[Se(OH)<sub>3</sub>]⁺ cation in water, trigonal pyramidal, singlet; B3LYP-D4/C-PCM with no outer waters; shortest selenium–hydroxide bond length 1.736 Å; longest Se–OH bond 1.754 Å